DFT results

Crystal  Symmetry  Theory  Bulk modulus K [GPa]
Mg₆Ni₁₆Si₇  Fm3̄m, cubic  r2SCAN  166
TlMnF3  Pm-3m  r2SCAN+U  75
MoTeO₆  Pc, monoclinic  r2SCAN  84
RaB6  Pm-3m  r2SCAN+rVV10  149